DFT results

m-hafnium oxide, P atom occupying an O lattice site, at the O site with 3 Hf neighbors (average distance 2.08 Å), spin moment 0 μB in the +7 charge state and 1 μB in the +6 charge state / HISS (remark: it has rearranged away from the named sites; one charge is never the lowest (negative U); an unsure charge correction) / generalized coordinate change ΔQ, charge states +7/+6 3.87 amu^½ Å / peak atomic displacement for the +7/+6 charge-state pair 0.52 angstrom
diamond cubic silicon (#227), Au–H complex (Au_Si–Hᵢ), total magnetic moment 1 μB for q = -1 and 0 μB for q = -2 / DD-r2SCAN / generalized coordinate change ΔQ, charge states -1/-2 2.27 amu^½ Å / peak atomic displacement for the -1/-2 charge-state pair 0.33 angstrom
β-silicon nitride (#176), Si–vacancy complex (Si_N–V_N), 3-fold Si-coordinated N site (mean distance 1.73 Å) and 3-fold Si-coordinated N site (mean distance 1.74 Å), total magnetic moment 1 μB for q = +1 and 0 μB for q = 0, metastable configuration for q = +1 / hybrid DFT (HSE06) / generalized coordinate change ΔQ, charge states +1/0 1.70 amu^½ Å / peak atomic displacement for the +1/0 charge-state pair 0.17 angstrom
4H-SiC (P63mc), Re on Si's site, on the quasi-cubic site of Si, net spin 1 μB at charge +2 and 2 μB at charge +1 / DFT (r2SCAN) (remark: one charge would lose its carrier to a band) / generalized coordinate change ΔQ, charge states +2/+1 0.54 amu^½ Å / peak atomic displacement for the +2/+1 charge-state pair 0.05 angstrom